Computed values

An interstitial Re atom (Re_{i}) in Si-I (charge +1, atom: Re with 10 Si at 2.43 to 2.74 Å, part of the defect) was studied in HSE06 ΔSCF on r²SCAN geometries (remark: such values missed their lab check, which had only other elements; one k-point can split like atoms by about 0.3 eV; the frozen core may make Re's shifts too large), where its core-level Re 4f binding-energy shift (relative to Re on Si's site at charge -1) equals 2.04 eV.